B3LYP-D4/C-PCM with no outer waters run on aqueous-phase [Al(C3H7NO2)(OH)(H2O)4]2+, octahedral, singlet, ligand bound by 1 carboxyl O, protonated at amine N; ligand, in any protonation state: β-alaninate finished: maximum harmonic vibrational wavenumber = 3836 cm^-1
harmonic transition-state theory on r²SCAN+rVV10//rev-vdW-DF2 run on reaction TiCl* → Ti* + Cl* on Si/Ti-terminated C54-TiSi2(131) (axes a < b < c) (remark: the same calculation in rev-vdW-DF2 missed its lab check on barriers) finished: base-10 logarithm of the forward reaction rate constant in s⁻¹ at 200 °C = 3.0, base-10 logarithm of the forward reaction rate constant in s⁻¹ at 300 °C = 4.7, base-10 logarithm of the forward reaction rate constant in s⁻¹ at 400 °C = 5.8, log10 kb (s⁻¹ per site, unit coverages) at 300 °C = 10.4
harmonic transition-state theory on r²SCAN+rVV10//rev-vdW-DF2 run on the reaction Rh(acac)(cod)* → Rh(CH3C(O)CHC(CH2)O)(cod)* + H* on Rh(111) precovered with 3.8 NH per nm², 1.57 nm² cell, acac: acetylacetonate, cod: 1,5-cyclooctadiene (remark: the same calculation in rev-vdW-DF2 missed its lab check on clean surfaces' barriers; the barrier may be too high, as the path starts above the reactants' lowest state; the slab's lower magnetic state isn't used; may be too fast, as any rise to the separated fragments isn't counted) finished: base-10 logarithm of the forward reaction rate constant in s⁻¹ at 200 °C = 7.3, base-10 logarithm of the forward reaction rate constant in s⁻¹ at 300 °C = 8.3, base-10 logarithm of the forward reaction rate constant in s⁻¹ at 400 °C = 9.0
PBEsol ΔSCF on r²SCAN geometries run on hexagonal gallium nitride, F substitutional on N, charge 0, atom: N with 4 Ga at 1.91 to 1.97 Å, 3.4 Å from the defect (remark: such values missed their lab check) finished: EB(N 1s) − EB(N 1s, perfect crystal) = 0.23 eV
r²SCAN ΔSCF on r²SCAN+rVV10 geometries run on hydroxyl-covered monoclinic HfO2(-111) with OH densities of 2.3 nm⁻² (terminal) and 2.3 nm⁻² (bridging), N atom (in C6H18HfN3O3; bonded to 2 C and Hf) of the adsorbed product of the step O-Hf(NMe2)3* + O3 → O-Hf(NMe2)2(NMeCH2-OOOH)* (earlier: Hf(NMe2)4 binds at O-H and loses NMe2 as HNMe2), coverage 0.76 × 10¹⁴ cm⁻² (remark: its lab check passed, but had no case like this; the product may have lower forms) finished: EB(N 1s) (adsorbate-free surface E_vac = 0, calibrated to one experimental line) = 402.36 eV
r²SCAN+rVV10 run on H2O on a fluorinated bixbyite Y2O3(111) slab with 3.1 F in bridging sites per nm², 0.52 intact molecules per nm² (remark: not checked against measurements) finished: adsorption energy (negative if bound) = -1.10 eV
harmonic transition-state theory on rev-vdW-DF2 run on surface reaction CH3CH(CH3)NC(CH3)N* + O* ⟶ CH3C(CH3)NC(CH3)N* + OH* on the Cu(111) slab (remark: this method missed its lab check on barriers) finished: log10 of the forward reaction rate per site in s⁻¹ at unit coverages and 200 °C = 4.5, log10 of the forward reaction rate per site in s⁻¹ at unit coverages and 300 °C = 5.9, log10 of the forward reaction rate per site in s⁻¹ at unit coverages and 400 °C = 7.0, log10 kb (s⁻¹ per site, unit coverages) at 300 °C = 2.7
r²SCAN-D4//ωB97X-D3(BJ) run on gas-phase electron-impact dissociative ionization e + Sn(OH)2 → Sn(OH)⁺ + OH + 2e (remark: not checked against measurements) finished: 0 K thermochemical threshold energy = 10.84 eV
LC-ωPBE-D3(BJ)/SMD//B3LYP-D4 run on aqueous wet-etch step in which H3PO4 breaks the Si-F bond of Si(SiH3)3-F (a cluster model for silicon previously etched with a halogen), 3 extra explicit H2O, [etchant] = 1 M, associative pathway (remark: this method missed its lab check) finished: Gibbs energy change ΔG for forming the prereaction complex from the separated reactants at 25 °C = 20.8 kJ/mol, Gibbs free energy of the intermediate (adduct) relative to the separated reactants at 25 °C = 44.2 kJ/mol, ΔG(TS2, Si–F cleavage + H transfer) vs. separated reactants at 25 °C = 57.4 kJ/mol, G_rel of the product complex (25 °C, reference: infinitely separated reactants) = 14.1 kJ/mol
ωB97X-D3(BJ) run on gas-phase ligand-exchange reaction IrF6 + BH3 → IrHF5 + BH2F finished: newly formed Ir–H bond distance in product 1 = 1.59 angstrom, Ir–H Mayer bond order in the first product (new bond) = 0.88, Hirshfeld charge of Ir in the first product = 0.77 e, length of the newly formed B–F bond in the second product = 1.32 angstrom, B–F Mayer bond order in the second product (new bond) = 1.21, q(B) (Hirshfeld, second product) = 0.26 e
HSE06 run on sinoite (disilicon dinitride oxide), N-site vacancy complexed with H at an interstitial site, charge -1, spin 1/2, about C1 symmetry, nucleus: Si with 1 O at 1.68 Å, 2 N at 1.78 to 1.80 Å and 1 Si at 2.52 Å, 2.69 Å from the atom with the most spin (remark: this charge is never the stable one; the isotropic part lacks core polarization) finished: eigenvalue of A(²⁹Si) closest to zero = -52.1 MHz, ²⁹Si principal hyperfine coupling constant (intermediate in magnitude) = -59.4 MHz, largest-magnitude principal value of the ²⁹Si hyperfine tensor = -109 MHz
r²SCAN run on intergranular diffusion of Ge along the Σ9 (221)[1-10] symmetric tilt boundary in fcc Al (remark: this method missed its lab check) finished: Ge_Al–V_Al pair migration barrier along [1-10] = 0.41 eV, Ge_Al–V_Al pair migration barrier along [11-4] = 0.57 eV, Em^[1-10] (Ge interstitial/interstitialcy) = 0.43 eV, Em^[11-4] (Ge interstitial/interstitialcy) = 0.79 eV
rev-vdW-DF2 run on Si(100)-(2×1):H,NH2 (one of each per dimer, NH2 at the same end of every dimer in a row), band of the Si-H stretch of SiH bonded to three Si (one mode per cell) at the reacting site before the step N-H* + SiMe3(NMe2) → N-SiMe3* + HNMe2, 1.2 nm² surface cell finished: average length of the stretching bonds = 1.511 angstrom
B3LYP-D4/C-PCM with no outer waters run on [Mg(C2H3O2)(H2O)5]+ (solvent: water), octahedral, singlet, ligand bound by 1 carboxyl O; ligand, in any protonation state: acetate finished: distance from the most positive H to its bonded O atom = 0.970 angstrom, ZPE = 450.9 kJ/mol, number of atoms directly bonded to the magnesium atom = 6
rev-vdW-DF2 run on reaction Co(acac)* → Co(CH3C(O)CHC(CH2)O)* + H* on Si-terminated CoSi2(111), acac: acetylacetonate (remark: this method missed its lab check) finished: forward barrier Ea,fwd, referenced to the adsorbed reactant = 1.09 eV
optB88-vdW//rev-vdW-DF2 run on decomposition of surface-bound CH3CCH to surface-bound CH2CCH and hydrogen adatom on Mo(321) (remark: not checked against measurements) finished: reaction energy relative to isolated adsorbed species, without coadsorbate interactions = -0.15 eV
transition-state theory on rev-vdW-DF2//r²SCAN+rVV10 run on bare Ru(0001), reaction C3H8ClSi* + H2O → SiMe3Cl + OH* at a full inhibitor layer of chlorotrimethylsilane (bound by SiMe3Cl → SiC3H8Cl* + ½ H2; 1.9 per nm²), 1.57 nm² cell, gas at 10 Pa (remark: r2SCAN+rVV10 missed its lab check on layers' densities and losses; a barrierless path may exist; some of the layer's molecules broke further as it was packed; the loss may only thin the layer; the reference surface relaxed to a lower form; the surface rearranged as it relaxed) finished: log10 of the net rate per site in s⁻¹ at 150 °C, for this reaction in the absence of competing ones = -9.0, log10 of the net rate per site in s⁻¹ at 250 °C, for this reaction in the absence of competing ones = -7.1, log10 of the net rate per site in s⁻¹ at 350 °C, for this reaction in the absence of competing ones = -5.8, log10 of the net rate per site in s⁻¹ at 450 °C, for this reaction in the absence of competing ones = -4.9
B2GP-PLYP-D3(BJ)//ωB97X-D3(BJ) run on gas-phase ion-pair formation e⁻ + GaMe(OSiH3) → Ga(OSiH3)⁺ + CH3⁻ + e⁻ (remark: not checked against measurements) finished: 0 K thermochemical threshold energy = 10.39 eV
RPBE//rev-vdW-DF2 run on the reaction Hf(HBr)(NH2)Br* → Hf(NH2)Br* + HBr* on Hf/N-terminated HfN(100) (remark: the program warned about an electronic state; freeing the products takes more than this barrier; only an estimate, as no saddle converged; a reactant or product has no intact minimum) finished: forward barrier Ea,fwd, referenced to the adsorbed reactant = 0.02 eV
optB88-vdW//rev-vdW-DF2 run on reaction MoH2Cp2* → MoH2(Cp)* + (Cp)* on Si-terminated tetragonal MoSi2(112) (remark: this method puts whole depositions too far uphill; the surface itself rearranges) finished: reaction energy relative to isolated adsorbed species, without coadsorbate interactions = -1.25 eV
ωB97X-D3(BJ) run on gaseous SbBr3⁺, doublet, cation of: antimony tribromide finished: central atom–ligand distance d(Sb–Br) = 2.398 angstrom, Br-Sb-Br bond angle = 108 deg
r²SCAN-D4//PBE0-D3(BJ) run on gas-phase reaction Bi(OtBu)3 + H2O → Bi(OH)(OtBu)2 + tBuOH (remark: not checked against measurements) finished: heat of reaction at 298 K (ΔH, negative if exothermic) = 0.3 kJ/mol
RPBE run on NiZnSb [F-43m] (remark: not checked against measurements) finished: ρ₀λ product (constant mean free path approximation) = 10.4 ×10⁻¹⁶ Ω m²
TASK on r²SCAN geometries run on Si-doped GaAs (F-43m, 8.1×10²⁰ cm⁻³, 3.7% of As sites substituted), periodic dopants in the neutral charge state, lattice vectors of the r2SCAN-relaxed undoped host, spin-orbit effects omitted (remark: not checked against measurements) finished: rigid-band EV − EF of the undoped host at the same hole density = 0.263 eV, electronic density of states at EF from the undoped band structure, held rigid with the same number of valence band holes = 4.9e+21 per eV per cm³
PBEsol (partly with r²SCAN force constants) + T-matrix and Boltzmann transport run on wurtzite indium nitride [P63mc, #186], H at an interstitial site, net charge +1 per defect, number density 1 x 10^20/cm^3, scattering by free charge carriers excluded (remark: the same calculation in r2SCAN missed its lab check on dopants that give free carriers; the defect's scattering is probably a little low; from a small supercell, whose images affect the defect strongly; the host's gap nearly or wholly closes in this functional; rough, as an atom is too loosely held to be harmonic) finished: mean phonon-defect scattering rate τ⁻¹ at 0.5 THz from the force-constant perturbation VK alone = 0.018 ns⁻¹, mean phonon-defect scattering rate τ⁻¹ at 1 THz from the force-constant perturbation VK alone = 0.36 ns⁻¹, mean phonon-defect scattering rate τ⁻¹ at 1.5 THz from the force-constant perturbation VK alone = 3.1 ns⁻¹, mean phonon-defect scattering rate τ⁻¹ at 2 THz from the force-constant perturbation VK alone = 30 ns⁻¹, mean phonon-defect scattering rate τ⁻¹ at 3 THz from the force-constant perturbation VK alone = 41 ns⁻¹, mean phonon-defect scattering rate τ⁻¹ at 4 THz from the force-constant perturbation VK alone = 29 ns⁻¹
HSE06 run on cubic aluminum arsenide, C substitutional on As complexed with an As-site vacancy, global-minimum configuration found for each charge state (remark: the pair may not be bound; not checked against measurements) finished: relaxation volume in charge state -2 with the Fermi level at the valence band maximum = -50.8 Å^3, defect relaxation volume in charge state -2 at EF = E_CBM = -43.9 Å^3, lower bound over defect orientations of the formation energy change per unit tensile biaxial strain in the (001) plane, charge -2, Fermi level at VBM = 150 meV/%, largest (most positive) strain derivative of the formation energy among defect orientations, (001) biaxial tension, charge state -2, Fermi level at the valence band maximum = 434 meV/%, lowest slope of formation energy vs. tensile strain among defect orientations, uniaxial stress along [110], charge -2, Fermi level at the valence band maximum = 65 meV/%, maximum strain derivative of the defect formation energy over orientations, uniaxial tension along [110], charge state -2, Fermi level at the VBM = 216 meV/%
rev-vdW-DF2//r²SCAN+rVV10 run on native oxide of molybdenum, modeled as amorphous MoO3 with 4.1 OH per nm², tetrakis(dimethylamido)hafnium adsorbed on a full inhibitor layer of (dimethylamino)trimethylsilane (bound by SiMe3(NMe2) + H* → SiC3H9* + C2H7N; 2.7 per nm²), less one molecule per cell,, surface cell area 1.46 nm² (remark: not checked against measurements; one patch of a glass that a learned potential made) finished: adsorption energy for molecular (undissociated) adsorption, negative if favorable = -1.16 eV
transition-state theory on ωB97M(2)//PBE0-D3(BJ) run on gas-phase reaction InH2(NHMe) → InH3 + HN=CH2 (remark: not checked against measurements) finished: log10 k∞ (s⁻¹) at 200 °C = -3.5, log10 k∞ (s⁻¹) at 300 °C = -0.7, log10 k∞ (s⁻¹) at 400 °C = 1.4
RPBE-D3(0) on r²SCAN+rVV10 geometries run on one Br atom on free-standing monovacancy (V_C) graphene (remark: r2SCAN+rVV10 missed the one such barrier measured; the atom probably desorbs more easily than it passes; partly strain, at r2SCAN+rVV10's lattice constant) finished: sheet-crossing barrier Eb referenced to the landing site = 6.01 eV
HSE06 run on FeSi-type RuSi [P213], interstitial Al (remark: an unsure finite-size correction; a lower state may be missing; a less sure level; this method missed its lab check on levels) finished: zero-phonon line (ZPL) for electron capture at q = +3 = 0.44 eV, reorganisation energy λ for electron capture by a centre of charge +3 = 0.07 eV, mean phonon energy of the q → q − 1 electron-capture transition with q = +3 = 31 meV, S (Huang–Rhys, lower bound) for e⁻ capture at q = +3 = 2.2, classical energy barrier to non-radiative electron capture by the defect in charge state +3 = 0.51 eV, PL peak position for radiative electron capture by the +3 charge state = 0.37 eV
r²SCAN-D4//ωB97X-D3(BJ) run on electron-induced loss of a singly charged oxygen cation from gas-phase OsOCl3 leaving neutral OsCl3 and 2 free electrons (remark: not checked against measurements) finished: 0 K thermochemical threshold energy = 19.12 eV
r²SCAN ΔSCF on r²SCAN+rVV10 geometries run on α-quartz SiO2(0001) with 9.7 geminal silanols per nm², N atom (in C11H25HfN3; bonded to H, 2 C and Hf; donating an H bond to O; N-C 1.47 to 1.48 Å, N-Hf 2.31 Å) of reacted HfCp(NMe2)3 (turned into C11H25HfN3 (with H2 from the slab, on O)), coverage 0.70 per nm² (remark: not checked against measurements; other products may be lower) finished: ΔEB(N 1s) relative to N bound to one Hf and 2 C in gaseous (C5H5)Hf[N(CH3)2]3 = 2.64 eV, N 1s core-electron binding-energy shift excluding final-state screening, relative to N coordinated by 2 C and Hf in gas-phase HfCp(NMe₂)₃ = 2.87 eV, relaxation contribution to the N 1s XPS chemical shift relative to nitrogen bonded to 2 C and one Hf in gas-phase tris(dimethylamido)cyclopentadienylhafnium = -0.23 eV